Computed values

crystal & space group & theory & result \\
\hline
LiLaIn2Cl6 & C2/m, #12 & r²SCAN+rVV10 & formation enthalpy -1.90 eV/atom \\
V3Mo8 & C2/m & DFT-r2SCAN & stiffness coefficient c44 85.0 GPa; stiffness coefficient c55 108 GPa; stiffness coefficient c66 84.5 GPa; stiffness coefficient c15 -34.1 GPa; stiffness coefficient c25 -1.8 GPa; stiffness coefficient c35 33.3 GPa \\
C6H16CdN2O11 & C2/c & r²SCAN+rVV10 shifted to the HSE06 gap & RI at 589 nm (33° from the c axis) 1.58; refractive index n at 28° from [100] (λ = 589 nm) 1.63; index of refraction for b-polarized light (589 nm) 1.63 \\
C10H12MoO2S4 & P-1, #2 & r²SCAN+rVV10 & oxygen 2p occupation number per atom 4.4; DOS-weighted average of E − E_VBM over occupied O 2p states -6.72 eV; sulfur 3p occupation number per atom 4.1; DOS-weighted average of E − E_VBM over occupied S 3p states -2.85 eV \\
Cu12Zn3Si & P4/mmm, #123 & DFT-r2SCAN & copper 3d occupation number per atom 9.8; mean energy of the filled copper 3d states measured from the Fermi level -3.35 eV; zinc 3d occupation number per atom 10; mean energy of the filled zinc 3d states measured from the Fermi level -7.75 eV; silicon 3p occupation number per atom 3.5; mean energy of the filled silicon 3p states measured from the Fermi level -4.46 eV \\
La2Pd2Te & P4/mbm, #127 & r²SCAN+rVV10 & Fermi-level DOS projected onto La 5d orbitals (per eV per La atom) 0.45; Fermi-level DOS projected onto La 4f orbitals (per eV per La atom) 0.052; Fermi-level DOS projected onto Pd 4d orbitals (per eV per Pd atom) 0.064; Fermi-level DOS projected onto Te 5s orbitals (per eV per Te atom) 0.010; Fermi-level DOS projected onto Te 5p orbitals (per eV per Te atom) 0.076 \\
LaScPd6 & P4/mmm, #123 & DFT-r2SCAN & palladium 4d occupation number per atom 9.3; mean energy of the filled palladium 4d states measured from the Fermi level -2.67 eV \\
CoCrTe6 & R-3, #148 & DFT-r2SCAN & average volume per atom 25.4 Å³/atom \\